Simulation summary

* Sc2NiPt (Fm-3m), double counting: fixed, kelvin: 600: r2SCAN+DMFT at 600 K with a fixed double counting, paramagnetic paramagnetic DMFT band gap 0.0 eV, mass enhancement m*/m from DFT+DMFT 1.10, Sommerfeld constant per formula unit calculated within DMFT 6.1 mJ/(mol K²), largest long-lived local moment along one axis in paramagnetic DMFT 0.07 μB, largest DMFT instantaneous local moment m_inst along the spin quantisation axis 0.97 μB